DFT results

Si(100)-(2×1), with one NH2 and one H on each dimer, and every NH2 on the same side of the row, reaction N-H* + SiH(NMe2)3 → N-SiH(NMe2)2* + HNMe2 (first ligand exchange), 1.18 nm² cell by transition-state theory on HSE06-D3(BJ)//r²SCAN+rVV10 (remark: r2SCAN+rVV10 missed its lab check on barriers) -> base-10 logarithm of the forward reaction rate constant (s⁻¹) from the adsorbed complex at 100 °C -4.8, base-10 logarithm of the forward reaction rate constant (s⁻¹) from the adsorbed complex at 200 °C -1.3, base-10 logarithm of the forward reaction rate constant (s⁻¹) from the adsorbed complex at 300 °C 1.0, base-10 logarithm of the forward reaction rate constant (s⁻¹) from the adsorbed complex at 400 °C 2.5
gas-phase dissociative electron attachment e⁻ + ZrCl2(NEtMe) → ZrCl(NEtMe)⁻ + Cl by r²SCAN-D4//ωB97X-D3(BJ) (remark: not checked against measurements) -> thermochemical onset at 0 K 4.69 eV
In-Ga-Zn oxide (amorphous, 1:3:6 metal atomic ratio), O atom (neighbours Ga at 1.81 Å (which has 4 O), Zn at 2.03 Å (5 O), Zn at 2.03 Å (5 O), In at 2.49 Å (6 O)), non-defective cell, melt-quench realization 4, spectrum broadened by 1 eV, photon energies calibrated using the experimental ZnO peak by LAK with a full core hole on r²SCAN geometries (remark: such values missed their lab check; a learned potential made the glass) -> E_onset (O K-edge, σ = 0.25 Mb) 532.08 eV, intensity-weighted mean energy of the O K-edge absorption (528–548 eV) 538.51 eV, energy position of peak 1 of 2 in the O K-edge X-ray absorption near-edge structure 533.9 eV, energy of the 2nd of 2 peaks in the O K-edge XANES 539.7 eV
hydroxylated monoclinic HfO2(-111), with 2.3 terminal OH and 2.3 bridging OH per nm², reaction O-H* + AlCl3 → O-AlCl2* + HCl (first ligand exchange), 1.31 nm² cell by HSE06-D3(BJ)//r²SCAN+rVV10 (remark: not checked against measurements) -> final-state energy with the by-product desorbed, referenced to the isolated reactants (best site found) -2.31 eV